Crystal & Case & Functional & Remark & Result \\
\hline
non-crystalline hafnium magnesium oxide (Mg/(Hf+Mg) = 0.33) & - & r²SCAN+rVV10 & a learned potential made the glass; this method failed its lab check; its conductivities tend to be low & Allen-Feldman thermal conductivity (600 K) 0.996 W/(m K) \\
non-crystalline Se-Sb-As (38 at.% Sb and 15 at.% As, balance Se) & - & r²SCAN with HSE06's shift & a learned potential made the glass; this method failed a lab check: Tauc gap, between like materials & calculated Tauc gap 1.099 eV \\
non-crystalline Se-Ge-Te-Sb (28 at.% Ge, 24 at.% Te and 5 at.% Sb, balance Se) & - & r²SCAN & a learned potential made the glass & static dielectric constant 14.411 \\
non-crystalline La2Hf2O7 & substitutional silicon on the hafnium site, mean over sites & r²SCAN & the same calculation in HSE06 failed its lab check; a learned potential made the glass & transition level above valence band (+1/0) 0.06 eV; transition level above valence band (0/-1) 3.71 eV; transition level above valence band (-1/-2) 3.75 eV; transition level above valence band (0/-2) 3.73 eV \\
amorphous Ge33As17Te50 & - & r²SCAN+rVV10 & a learned potential made the glass & density 5.29 g/cm³ \\
amorphous Hf40Si32Al28 oxide & - & r²SCAN with HSE06's shift & a learned potential made the glass & calculated Tauc gap 5.862 eV; refractive index at 633 nm 1.806 \\
a-W-Nb (48 at.% Nb, balance W) & - & r²SCAN & a learned potential made the glass & density 13.314 g/cm³; mean coordination 12.857; mean bond length 2.948 Å; formation energy 0.294 eV/atom \\
non-crystalline Ti-Zr-O (cation ratio Ti:Zr = 88:12) & - & r²SCAN+rVV10 & a learned potential made the glass & harmonic heat capacity (500 K) 0.773 J/(g K); harmonic heat capacity (600 K) 0.802 J/(g K) \\
non-crystalline tin indium silicon zinc oxide (In/(Sn+In+Si+Zn) = 0.16, Si/(Sn+In+Si+Zn) = 0.12, Zn/(Sn+In+Si+Zn) = 0.06) & - & r²SCAN & a learned potential made the glass & static dielectric constant 14.194 \\
amorphous Ta64Si36 oxide & - & r²SCAN+rVV10 & a learned potential made the glass & mean Born charge (O) -2.16 e; mean Born charge (Si) 3.80 e; mean Born charge (Ta) 5.66 e \\
non-crystalline GeO2 & substitutional fluorine on the oxygen site, mean over sites & HSE06 & this method failed its lab check; a learned potential made the glass & effective correlation energy U (charge 0) -0.20 eV \\
a-Ni-W-B (38 at.% W and 12 at.% B, balance Ni) & - & r²SCAN & a learned potential made the glass; this method failed its lab check & total thermal conductivity (600 K) 10.8 W/(m K) \\